First-principles data

CoFeSi (space group P63/mmc); r2SCAN meta-GGA (remark: doubtful); volume: 11.1 Å³/atom
Ir2Ti2Zn (space group P4/mbm); DFT-LDA; density of states within about 0.2 eV of the Fermi level: 0.750 states/eV per atom
kesterite-type Cu2GeSe4Zn; r2SCAN meta-GGA; onset of strong absorption (10 per μm): 1.267 eV; reflectance at 589 nm: 24.79 %; refractive index at 589 nm: 2.660; extinction coefficient at 589 nm: 0.867; refractive index at 193 nm: 2.338; extinction coefficient at 193 nm: 1.972
InPtSr (space group Pnma); r2SCAN+rVV10; density of states within about 0.4 eV of the Fermi level: 0.489 states/eV per atom
Co3FeV2 (space group C2), (001) plane strained biaxially by +4.5%; GGA-PBEsol; density of states within about 0.2 eV of the Fermi level: 1.243 states/eV per atom; spin polarisation near the Fermi level: -26.22 %; largest spin moment on one atom: 2.057 μB; mean in-plane stress, positive in tension: 15.61 GPa
InAl3PAs3 (space group Pmm2); HSE06 hybrid DFT; volume: 23.5 Å³/atom
Ti4PbSiC2 (space group P-6m2); HSE06 hybrid DFT; volume: 14.0 Å³/atom
InAlO3 (space group R3c), -2% biaxial strain in the (10-10) plane; GGA-PBEsol; static dielectric constant: 13.9
CaCuF2O2Sr (space group Cmcm), cell parameters taken from SrPbCuO2F2; SevenNet-0 (machine-learned potential); bulk modulus: 64 GPa
AgF2H (space group R-3m); PET-MAD-S 1.6 (machine-learned potential); elastic constant C44: 1.75 GPa; Poisson's ratio (Hill average): 0.466; longitudinal speed of sound in a polycrystal: 3.385 km/s; transverse speed of sound in a polycrystal: 0.856 km/s; elastic Debye temperature: 121.2 K
Br12CrCs4Ge (space group R-3m), +3% strain applied along the [0001] axis; DFT-LDA; density of states within about 0.4 eV of the Fermi level: 0.766 states/eV per atom; spin polarisation near the Fermi level: 29.34 %; largest spin moment on one atom: 2.356 μB
Co3FePd (space group Imm2); MACE-MPA-0 (machine-learned potential); volume: 12.2 Å³/atom